DFT results

| Crystal | Space group | System | measured | Theory | Result |
|---|---|---|---|---|---|
| cubic erbium digermanate | - | - | - | r²SCAN, without spin-orbit coupling, over all directions | mean electron mass 0.35 electron masses |
| CaNi₅Si₃ | Pnma | - | - | GGA-PBEsol | shear modulus 64 GPa; Young's modulus 170 GPa |
| caesium potassium antimonide | Fm3̄m | - | - | r²SCAN+rVV10 | static permittivity that screens a point charge 13.3 |
| MgHgSi2As4 | I-4 | Co on Si's site | - | the study of a defect (r²SCAN, against HSE06's band edges) | defect's formation energy in mid-gap, under the growth that favours it 2.12 eV; defect's formation energy in mid-gap on its cheapest site, under the growth that favours it 2.12 eV |
| hexagonal digallium trisulfide | - | - | Ga2S3 (Cc): band gap 2.8 eV | DD-RSH-CAM with spin-orbit coupling | calculated band gap 3.51 eV |
| orthorhombic LaInO3 | Pnma | - | - | r²SCAN | elongation of the equilibrium shape 1.032; flatness of the equilibrium shape 1.01; share of the equilibrium shape on its main form of face 59 %; mean surface energy of the equilibrium shape 1.19 J/m²; formation energy of a 5 nm particle -2.663 eV per atom; sphericity of the equilibrium shape 0.93 |
| ZrTa₃C₄ | R3̄m | - | - | r²SCAN | shear modulus 221 GPa; Young's modulus 535 GPa |
| SrBi₂Se₄ | R3̄m | - | - | HSE06+D3 | energy of formation -0.94 eV per atom |
| tristrontium aluminate | R3̄m | - | - | r²SCAN+rVV10 | density 4.09 g/cm³; energy above competing phases 34 meV/atom; cohesive energy 5.99 eV/atom |
| La₈Sc₇AlO₂₄ | P1̄ | - | - | HSE | net moment 0.00 μB per atom |
| layered perovskite calcium pyroniobate | P2₁ | silver replacing calcium (Ag_Ca) | - | the study of a defect in HSE06 (in r²SCAN's lattice) | defect's donor level by HSE06, below the conduction-band bottom 3.51 eV; defect's acceptor level by HSE06, above the valence-band top 1.76 eV; defect's deepest level by HSE06, from the nearer band edge 1.76 eV |
| LaAuTl2 | Cmcm | - | - | r²SCAN+rVV10 | density 12.12 g/cm³; energy above competing phases 56 meV/atom; cohesive energy 3.68 eV/atom; states at Fermi level 0.44 per eV per atom |
| Pd₄Al₃Ge | R3 | (011̄2) facet | - | r²SCAN | surface energy 1.50 J/m² |
| BaLaCuO2(BO3) | P4bm | (100) surface | - | r²SCAN | surface energy 1.02 J/m² |
| Lu₈Y₇AlO₁₆(O₂)₈ | Cm | - | - | r²SCAN | bulk modulus 157 GPa |
| TiGeO₄ | Cmmm | platinum replacing titanium (Pt_Ti) | - | the study of a defect (r²SCAN, against HSE06's band edges) | defect's formation energy in mid-gap, under the growth that favours it 0.52 eV |